DFT results

At the r2SCAN+rVV10 level, a C atom (in C5MoO5; bonded to O and Mo, and to 3 Ni of the surface; one of 3 alike) of reacted Mo(CO)6 (split into C5MoO5 (on Ni) and CO (on Ni)) on clean Ni(111) (θ = 1.20 nm⁻²) (remark: other products may be lower) shows a carbon–oxygen bond length of 1.22 Å, a carbon–molybdenum bond length of 2.24 Å, a closest C–Ni contact distance to the surface of 1.92 Å, a longest C–Ni(surf) bond length of 2.24 Å and a height above the topmost non-hydrogen atom of the adsorbate-free surface of 1.6 Å. According to r2SCAN, a Si–C defect pair (SiHf–CO) in o-HfO<sub>2</sub> (Pca2<sub>1</sub>, No. 29) (charge state +1, 4-fold coordinated O site, C1 symmetry) has a C-O bond distance at the defect site of 1.439 Å, an interatomic distance d_Si–O from the defect Si, averaged over 3 adjacent O atoms of 1.664 Å and a net integrated spin magnetization of 1 μB. At the r2SCAN+rVV10 level, a C atom (in C2H3O2; bonded to 2 O and C) of the adsorbed product of the step OH* + AcOH → OAc* + H2O on hydroxylated (0001) surface of wurtzite ZnO with 5.6 bridging OH groups per nm² (θ = 0.92 nm⁻²) (remark: the slab has an unscreened polarization field; the product may have lower forms) shows a carbon–oxygen bond length of 1.26 Å, a C-C bond distance of 1.51 Å and a height above the topmost non-hydrogen atom of the adsorbate-free surface of 1.2 Å.